Calculated properties

crystal, symmetry, case, method, remark, result
α-quartz silica, "P3221, trigonal", "silicon interstitial, net spin moment: 0 μB for charge +4, 1 μB for charge +3, metastable defect configuration for charge +4", DFT-r2SCAN, "a lower electronic state was found; one charge is never the lowest (negative U); an unsure charge correction; one vibration describes it poorly; such barriers missed their lab check, and real ones can be far lower", "classical hole trapping barrier from configuration-coordinate potential energy curves, defect charge +3 before capture 0.73 eV; Marcus barrier height for hole trapping at the defect with charge +3 0.45 eV"
monoclinic hafnia, -, "phosphorus atom occupying an oxygen lattice site, at the O site with 3 Hf neighbors (average distance 2.08 Å), spin moment 1 μB in the +2 charge state and 0 μB in the +1 charge state, with the +1 charge state in a metastable structure", DD-r2SCAN, "it has rearranged away from the named sites; one charge is never the lowest (negative U); the host also self-traps holes; from an extrapolated curve; such barriers missed their lab check, and real ones can be far lower", "classical hole trapping barrier from configuration-coordinate potential energy curves, defect charge +1 before capture 1.28 eV"
GaN (gallium nitride), -, "molybdenum atom occupying a gallium lattice site, total magnetic moment 0 μB for q = +3 and 1 μB for q = +2", DFT-HSE06, "from an extrapolated curve; such barriers missed their lab check, and real ones can be far lower", "ΔEb for electron capture, q = +3 (classical, from potential energy curves along the configuration coordinate) 1.27 eV"
diamond cubic Si, Fd-3m, "Sn on Si's site next to a vacancy of Si, net spin 1 μB at charge +1 and 2 μB at charge 0", DFT-HSE06, "it has rearranged away from the named sites; the spin is unsure; from an extrapolated curve; such barriers missed their lab check, and real ones can be far lower", "classical hole trapping barrier from configuration-coordinate potential energy curves, defect charge 0 before capture 1.54 eV"
β-gallium(III) oxide, -, "oxygen divacancy (V_O–V_O), O sites: CN = 3 to Ga, d_avg = 1.91 Å, and CN = 4 to Ga, d_avg = 2.01 Å, M = 1 μB (q = +3), 0 μB (q = +2), metastable at q = +2", DFT-r2SCAN, "one charge is never the lowest (negative U); the pair isn't bound at some charges; such barriers missed their lab check, and real ones can be far lower", "ΔEb for electron capture, q = +3 (classical, from potential energy curves along the configuration coordinate) 0.36 eV; electron capture barrier from Marcus theory (initial charge state +3) 0.19 eV"
3C-silicon carbide, "F-43m, cubic", "nickel atom occupying a silicon lattice site, total magnetic moment 2 μB for q = 0 and 3 μB for q = -1", DFT-HSE06, "such barriers missed their lab check, and real ones can be far lower", "ΔEb for electron capture, q = 0 (classical, from potential energy curves along the configuration coordinate) 0.86 eV; electron capture barrier from Marcus theory (initial charge state 0) 0.99 eV; Marcus barrier height for hole trapping at the defect with charge -1 0.41 eV"